- Ba$_{2}$O$_{2}$Cl$_{2}$ (001) in C2/m, #12: vdW-DF-cx ionization energy 7.06 eV